With DD-r²SCAN, we obtain for Zn on Al's site next to interstitial H in alpha-Al2O3 (R-3c) (net spin 0 μB at charge 0 and 1 μB at charge -1, in a metastable form at charge 0) (remark: one charge is never the lowest (negative U); such values missed their lab check) a relaxation energy (charge 0, from the geometry of charge -1) of 4.51 eV.